Simulation summary

* orthorhombic Ti<sub>3</sub>GaB in Cmcm, orthorhombic: PBEsol transverse speed of sound in a polycrystal 3.889 km/s, elastic Debye temperature 528.9 K
* monoclinic CsRb<sub>3</sub>Pb<sub>4</sub>I<sub>12</sub> in Pm, monoclinic: MACE-MPA-0 (machine-learned potential) transverse speed of sound in a polycrystal 0.971 km/s, elastic Debye temperature 89.56 K
* trigonal Pd<sub>3</sub>Mg<sub>2</sub>In in P-3m1, trigonal: PET-OMAD-S (machine-learned potential) transverse speed of sound in a polycrystal 1.606 km/s, elastic Debye temperature 214.7 K
* Ga4BSb5 in I-4: PBEsol transverse speed of sound in a polycrystal 2.560 km/s, elastic Debye temperature 285.3 K
* Co8SiGe in P4/m: PET-OMat-S (machine-learned potential) transverse speed of sound in a polycrystal 3.025 km/s, elastic Debye temperature 453.2 K
* orthorhombic Ca<sub>8</sub>N<sub>2</sub>Sb<sub>2</sub>TeSe in Amm2, orthorhombic: PBEsol transverse speed of sound in a polycrystal 2.958 km/s, elastic Debye temperature 335.0 K
* Hg2Zn3CdSe6 in P1: PBEsol transverse speed of sound in a polycrystal 1.778 km/s, elastic Debye temperature 202.6 K
* monoclinic Ni<sub>9</sub>Cu<sub>2</sub>Ag in C2/m, monoclinic: EAM (force field) transverse speed of sound in a polycrystal 2.593 km/s, elastic Debye temperature 380.8 K
* triclinic BeCu<sub>2</sub>SnSe<sub>3</sub>S in P1, triclinic: SevenNet-0 (machine-learned potential) transverse speed of sound in a polycrystal 2.007 km/s, elastic Debye temperature 242.9 K
* triclinic Ag<sub>2</sub>LiAsTeSe<sub>3</sub> in P1, triclinic: PBEsol transverse speed of sound in a polycrystal 1.222 km/s, elastic Debye temperature 140.8 K
* CdHg2ZnTeS3 in Cm: MACE-MPA-0 (machine-learned potential) transverse speed of sound in a polycrystal 1.577 km/s, elastic Debye temperature 174.9 K
* orthorhombic YScGa<sub>2</sub> in Amm2, orthorhombic: HSE06 transverse speed of sound in a polycrystal 3.159 km/s, elastic Debye temperature 370.6 K